Simulation summary

At the LDA+U level, the (100) surface of CoI2O6 [P21] (10.8 Å film) shows an electron affinity of 4.14 eV.

According to DFT-LDA, a nanosheet of ZrSnS3Se [Pmn21] (1 ML) (remark: doubtful) has an electron affinity of 6.41 eV.

According to HSE06 hybrid DFT, the La2FeSnO6(11-20) surface [R-3] (5.8-Å-thick slab) (remark: not the ground state) has an electron affinity of 3.67 eV.

At the DFT-LDA level, the LiBa2CuP2(11-20) surface [P-6m2] (10.7-Å-thick slab) shows an electron affinity of 2.72 eV.

According to HSE06 hybrid DFT, the ordered Mg0.75Zn0.25O(100) surface [Imm2] (7.0-Å-thick slab) has an electron affinity of 2.22 eV.

According to HSE12, the CsIBr2(10-10) surface [R-3m] (3.7-Å-thick slab) (remark: doubtful: a label or description may not fit the structure that was computed) has an electron affinity of 3.38 eV.

At the r²SCAN+rVV10 level, the (11-20) surface of CsScS2 [P63/mmc] (7.7 Å film) shows an electron affinity of 1.99 eV.

According to r²SCAN+SOC, the (101) surface of scheelite SrWO4 [I41/a] (9.8 Å film) has an electron affinity of 0.94 eV.

At the HSE06 hybrid DFT level, a nanosheet of AgAuCl4 shows an electron affinity of 5.57 eV.

At the HSE06 hybrid DFT level, the KYO2(11-20) surface [P63/mmc] (8.6-Å-thick slab) shows an electron affinity of 0.81 eV.

According to HISS, the (010) surface of BeZnS2 [Cm] (9.0 Å film) has an electron affinity of 3.03 eV.

According to DFT-LDA, the YScInN3(010) surface [Pmmn] (4.7-Å-thick slab) has an electron affinity of 2.82 eV.